Computed values

[r2SCAN] molybdenum mononitride in Pnma, diffusion of interstitial fluorine, 2D migration within the (100) plane, highest saddle point, F with 2 Mo + 4 N neighbours, host N relaxed off-site (remark: rough, from a coarse k-mesh): relaxation volume = 13.9 Å³
[r2SCAN] titanium in P63/mmc, Ti monovacancy at an I₂-type intrinsic stacking fault on the (0001) plane (remark: this method probably overstates the magnetism): V_rel (far from the fault) = -6.4 Å³
[r2SCAN] α-quartz SiO2 in P3221, Zr on Si's site next to interstitial O, in its lowest form at each charge (remark: depends on the cell's size; not checked against measurements): Ω_rel for q = -2 with EF at the valence-band maximum = 38.9 Å³, charge-state -2 relaxation volume, Fermi level pinned to the conduction band edge = 9.1 Å³, formation energy shift per percent of tensile biaxial (001) strain, q = -2, at EF = EV = -170 meV/%, minimum ∂E_form/∂ε over orientations, uniaxial tension along [100] with lateral relaxation, charge state -2, Fermi level at Ev = -162 meV/%, max. dE_f/dε over orientations (uniaxial stress ∥ [100], tensile ε > 0, q = -2, EF = E_VBM) = 24 meV/%
[r2SCAN (VASP)] metallic silver in Fm-3m, As_Ag at the (111) CTB: V_rel (far from the fault) = -3.2 Å³
[r2SCAN] monoclinic ZrO2 in P21/c, C on O's site next to Ge on Zr's site, in its lowest form at each charge (remark: not checked against measurements): Ω_rel for q = +4 with EF at the valence-band maximum = 4.2 Å³, charge-state +4 relaxation volume, Fermi level pinned to the conduction band edge = 4.7 Å³, formation energy shift per percent of tensile biaxial (001) strain, q = +4, at EF = EV = -54 meV/%, first derivative of the defect formation energy with respect to tensile strain, [100] uniaxial stress, q = +4, Fermi level pinned at the top of the valence band = 41 meV/%
[DD-r2SCAN] HfZrO4 in Pc, N on O's site next to Y on Zr's site, an ordered alloy, in its lowest form at each charge (remark: not checked against measurements): relaxation volume in charge state 0 = 10.0 Å³, biaxial strain coefficient of the formation energy, (001) plane, tensile strain positive, charge state q = 0 = -143 meV/%, slope of defect formation energy vs. axial tensile strain, uniaxial stress in the [100] direction, q = 0 = 44 meV/%
[r2SCAN] V2N in P-31m, O trapped at a vacancy of V, O next to 5 V and 2 N (remark: rough, from a coarse k-mesh): relaxation volume = 0.6 Å³
[HSE06] bixbyite In2O3 in Ia-3, N on O's site next to Ti on In's site, in its lowest form at each charge (remark: an unsure charge correction; not checked against measurements): Ω_rel for q = +3 with EF at the valence-band maximum = 3.7 Å³, charge-state +3 relaxation volume, Fermi level pinned to the conduction band edge = 21.5 Å³
[r2SCAN] 4H-carborundum, aluminum atom occupying a silicon lattice site complexed with an aluminum atom occupying a silicon lattice site (AlSi–AlSi), global-minimum configuration found for each charge state (remark: the pair may not be bound; not checked against measurements): Ω_rel for q = -2 with EF at the valence-band maximum = 7.6 Å³, charge-state -2 relaxation volume, Fermi level pinned to the conduction band edge = 6.9 Å³, formation energy shift per percent of tensile biaxial (001) strain, q = -2, at EF = EV = -141 meV/%, minimum ∂E_form/∂ε over orientations, uniaxial tension along [100] with lateral relaxation, charge state -2, Fermi level at Ev = -57 meV/%, max. dE_f/dε over orientations (uniaxial stress ∥ [100], tensile ε > 0, q = -2, EF = E_VBM) = -55 meV/%
[r2SCAN] zinc blende indium monophosphide in F-43m, phosphorus on the indium site complexed with phosphorus on the indium site (PIn–PIn), global-minimum configuration found for each charge state: relaxation volume in charge state 0 = -24.3 Å³, (dE_f/dε_∥)_min over orientations, (001) biaxial strain, tension positive, q = 0 = 8 meV/%, (dE_f/dε_∥)_max over orientations, (001) biaxial strain, tension positive, q = 0 = 161 meV/%, dE_f/dε for uniaxial stress ∥ [110] (ε > 0 in tension, q = 0, min. over orientations) = -48 meV/%, strain derivative of the defect formation energy for uniaxial stress along [110] (tensile strain positive), charge state 0, maximum over defect orientations = 126 meV/%
[r2SCAN] titanium(IV) carbide in Fm-3m, argon interstitial (Ar_{i}), energetically most favorable site, Ar dislodges C and takes its place, 6 Ti and 4 C around Ar, host C moved off regular sites (remark: rough, from a coarse k-mesh): relaxation volume = 19.6 Å³
[r2SCAN] α-aluminum(III) oxide in R-3c, tantalum interstitial (Ta_{i}), global-minimum configuration found for each charge state (remark: not checked against measurements): Ω_rel for q = +1 with EF at the valence-band maximum = 23.3 Å³, charge-state +1 relaxation volume, Fermi level pinned to the conduction band edge = 31.2 Å³
[HSE06] cubic scandium sesquioxide in Ia-3, hydrogen interstitial complexed with a zirconium atom occupying a scandium lattice site (H_{i}–Zr_{Sc}), global-minimum configuration found for each charge state (remark: not checked against measurements): relaxation volume in charge state 0 = 3.9 Å³, (dE_f/dε_∥)_min over orientations, (001) biaxial strain, tension positive, q = 0 = -57 meV/%, (dE_f/dε_∥)_max over orientations, (001) biaxial strain, tension positive, q = 0 = -45 meV/%, dE_f/dε for uniaxial stress ∥ [110] (ε > 0 in tension, q = 0, min. over orientations) = -39 meV/%, strain derivative of the defect formation energy for uniaxial stress along [110] (tensile strain positive), charge state 0, maximum over defect orientations = -5 meV/%
[r2SCAN] wurtzite gallium mononitride, gallium vacancy complexed with a sulfur atom occupying a nitrogen lattice site (VGa–SN), global-minimum configuration found for each charge state (remark: not checked against measurements): Ω_rel for q = -1 with EF at the valence-band maximum = 8.7 Å³, charge-state -1 relaxation volume, Fermi level pinned to the conduction band edge = 3.0 Å³, formation energy shift per percent of tensile biaxial (001) strain, q = -1, at EF = EV = -96 meV/%, minimum ∂E_form/∂ε over orientations, uniaxial tension along [100] with lateral relaxation, charge state -1, Fermi level at Ev = -44 meV/%, max. dE_f/dε over orientations (uniaxial stress ∥ [100], tensile ε > 0, q = -1, EF = E_VBM) = -10 meV/%
[r2SCAN] alpha-wolfram, niobium–vacancy pair (VW–NbW), most stable configuration on the diffusion path (remark: the same calculation in PBEsol missed its lab check): relaxation volume = -3.7 Å³
[DD-r2SCAN] β-Ga2O3 in C2/m, F on O's site next to Fe on Ga's site, in its lowest form at each charge (remark: not checked against measurements): relaxation volume in charge state 0 = 5.5 Å³
[r2SCAN] NbSi2 in P6222, P migration by the interstitial mechanism, on the way P takes a site of Si and pushes that atom out, at the highest saddle for diffusion in three dimensions, P next to 4 Si and 4 Nb, host Si displaced off the lattice sites (remark: rough, from a coarse k-mesh): relaxation volume = 14.8 Å³
[r2SCAN] ZB gallium monoarsenide, molybdenum interstitial (Mo_{i}), global-minimum configuration found for each charge state: Ω_rel for q = +2 with EF at the valence-band maximum = 13.7 Å³, charge-state +2 relaxation volume, Fermi level pinned to the conduction band edge = 49.2 Å³, formation energy shift per percent of tensile biaxial (001) strain, q = +2, at EF = EV = -71 meV/%, minimum ∂E_form/∂ε over orientations, uniaxial tension along [110] with lateral relaxation, charge state +2, Fermi level at Ev = -39 meV/%, max. dE_f/dε over orientations (uniaxial stress ∥ [110], tensile ε > 0, q = +2, EF = E_VBM) = -31 meV/%
[r2SCAN] wurtzite aluminium nitride, zirconium atom occupying an aluminum lattice site complexed with a titanium atom occupying an aluminum lattice site (ZrAl–TiAl), global-minimum configuration found for each charge state (remark: not checked against measurements): Ω_rel for q = +1 with EF at the valence-band maximum = 12.6 Å³, charge-state +1 relaxation volume, Fermi level pinned to the conduction band edge = 19.3 Å³, formation energy shift per percent of tensile biaxial (001) strain, q = +1, at EF = EV = -284 meV/%, minimum ∂E_form/∂ε over orientations, uniaxial tension along [100] with lateral relaxation, charge state +1, Fermi level at Ev = -114 meV/%, max. dE_f/dε over orientations (uniaxial stress ∥ [100], tensile ε > 0, q = +1, EF = E_VBM) = -95 meV/%
[r2SCAN] zincblende boron monoarsenide, Cu substitutional on B, in its lowest form at each charge (remark: the spin is unsure; not checked against measurements): relaxation volume in charge state 0 = 11.3 Å³, (dE_f/dε_∥)_min over orientations, (001) biaxial strain, tension positive, q = 0 = -191 meV/%, (dE_f/dε_∥)_max over orientations, (001) biaxial strain, tension positive, q = 0 = -133 meV/%, dE_f/dε for uniaxial stress ∥ [110] (ε > 0 in tension, q = 0, min. over orientations) = -139 meV/%, strain derivative of the defect formation energy for uniaxial stress along [110] (tensile strain positive), charge state 0, maximum over defect orientations = -48 meV/%